r²SCAN+D4 predicts that the (101) surface of La2Cu2Ga (P4/mbm) (7.0 Å film) has a work function Φ of 2.8 eV.
DFT (PBEsol) gives the (10-10) facet of AlZnPd4Zr2 (P-3m1) (film thickness 11.1 Å) a work function Φ of 3.9 eV.